Formula	Symmetry	System	Method	Remark	Result
trigonal ordered Mg0.5Cd0.5	P3m1, no. 156	-	PBE	-	DOS within ~0.4 eV of E_F 0.383 states/eV per atom
rock-salt lutetium monosulfide(110)	Fm-3m, no. 225	9.4-Å-thick slab	WC	-	DOS within ~0.2 eV of E_F 0.665 states/eV per atom
monoclinic TiPtSi2	Pm, no. 6	Ag substituting for Pt (site 2 of 4), 1 out of 8	PBEsol	-	DOS within ~0.4 eV of E_F 0.588 states/eV per atom
monoclinic Al4GeO8	C2/m, no. 12	-	PBE	-	calculated smallest valence-to-conduction band gap at the same k-point 3.910 eV
WMoO6	P4/n	-	PBEsol	-	unit-cell parameter a 5.195 Å; c 7.958 Å
clausthalite (lead selenide)	-	(110) surface plane, 11.0-Å-thick slab	WC	doubtful: it includes the strain energy of another functional's geometry	surface energy γ 0.51 J m-2
monoclinic InGaAl2N4	Pm, no. 6	neutral Ga antisite on the Al site (site 1 of 2), periodic cell with 32 atoms	HSE06@PBE	-	calculated max. energy gap near E_F 3.000 eV; calculated HOMO-LUMO energy gap ΔE_HL 3.000 eV
orthorhombic W2Mo(010)	Cmmm, no. 65	14.3-Å-thick slab	PBE	-	mean NN distance 2.697 Å; separation of the film's two opposite outermost atomic planes 12.43 Å; shortest interatomic distance 2.638 Å